Compound; Symmetry; Case; Theory; Remark; Result
Ca2PtP; Amm2; -; SevenNet-l3i5 (machine-learned potential); -; softest optical mode frequency at q = 0 (negative if unstable) 108.0 cm^-1
Mg4Pt2Ag; R-3m; (0001) surface, 14.2 Å film; PBEsol; -; mean density of states in a window of roughly ±0.2 eV centred on E_F 0.366 states/eV per atom
(110)-oriented ScZr4Ru5 surface; P4/mmm; 4.6-Å-thick slab; r2SCAN; -; "nearest-neighbor distance averaged over all atoms 2.622 Å; film thickness measured between the outermost atomic centers 2.308 Å; shortest interatomic contact 2.591 Å"
Au2Ag; I41/amd; neutral Au vacancy (next to 6 Ag and 6 Au), 24-atom cell, Ag-rich; optB88-vdW; doubtful: it includes the strain energy of another functional's geometry; E_form 0.6 eV
Cs8LiNi11S16; Amm2; -; r²SCAN+rVV10; -; largest on-site spin moment 0.264 Bohr magnetons
TiV3Mo8; P-4m2; -; PBEsol; -; cell volume per atom 16 Å^3/atom
(001)-oriented Fe surface; Fm-3m; 3.4-Å-thick slab; vdW-DF-C09; doubtful; largest on-site spin moment 2.701 Bohr magnetons
W2Ru2CuNi3; Fmmm; -; HSE06; -; "polycrystalline transverse sound velocity 2.934 km s⁻¹; θ_D from the mean sound velocity 420.7 K"